DFT results

When Li2TlI3 [P-4m2] (at 3 GPa) is calculated with r2SCAN, the calculated band gap is 3.0 eV.
We ran PBE0 on InNaTe<sub>2</sub> [No. 164] and found that its calculated band gap is 1.6 eV.
When AgCl<sub>5</sub>FSnTl [No. 1] is calculated with LAK, the calculated band gap is 2.8 eV.
We ran MN15-L on orthorhombic perovskite GaO<sub>3</sub>Y and found that its calculated band gap is 5.2 eV.
When KNaMg2Ge4O10F2 [C2/m] is calculated with PBEsol, the calculated band gap is 3.4 eV.
When AsCsZn [No. 12] (pressure: 2 GPa) is calculated with r2SCAN0, the calculated band gap is 2.7 eV.
When BaAs2B2O7 [R32] is calculated with MS-PBEl, the calculated band gap is 4.2 eV.
When Au<sub>2</sub>RbSbSe<sub>4</sub> [No. 23] (pressure: 1.5 GPa) is calculated with DD-RSH-CAM, the calculated band gap is 1.7 eV.
When CuIrTi [No. 63] (pressure: 7.5 GPa) is calculated with PBEsol, the calculated band gap is 0.0 eV.
We ran DD-r2SCANH+SOC on K2ThGeSeS3 [Pm] (on the lattice of K2ThSnSeS3) and found that its calculated band gap is 3.1 eV.
We ran HSEsol on BKMgN<sub>2</sub> [No. 119] and found that its calculated band gap is 2.2 eV.
We ran HSE06 on rhombohedral perovskite potassium metaniobate and found that its calculated band gap is 3.9 eV.